Computed values

Ru replacing Mo at the (211) twin in C11b-structured MoSi₂ (most favorable segregation site, 1 solute per 0.85 nm²) was studied in DFT-r2SCAN, where its distance from the Ru solute to the nearest Si atom equals 2.48 angstrom, its distance from the Ru solute to the nearest Mo atom equals 3.07 angstrom, its Bader charge of the Ru solute equals -0.76 e and its atomic volume of the Ru solute (Voronoi) equals 13.7 Å³.
Ru on the Si site at the (101) twin boundary in C54 TiSi₂ (ground-state site, one solute per 0.80 nm², lattice constants a < b < c) was studied in DFT-r2SCAN, where its distance from the Ru solute to the nearest Si atom equals 2.29 angstrom, its distance from the Ru solute to the nearest Ti atom equals 2.66 angstrom, its Bader charge of the Ru solute equals -1.43 e and its atomic volume of the Ru solute (Voronoi) equals 14.1 Å³.